At the GGA-PBE level, AlB₂N₃ (Cm) shows a lattice constant a of 5.832 Å, a lattice constant b of 2.640 Å and a lattice constant c of 7.060 Å. At the LDA level, Sb incorporated on the Ge sublattice (Sb_Ge) (site 1 of 4) in GeSi₂ (P3m1) (substituted fraction x = 1/12) shows a lattice constant a of 3.882 Å, a lattice constant c of 19.06 Å, a mean distance from the doped site to its 4 nearest neighbours of 2.564 Å and a change in volume per atom of 1.154 %.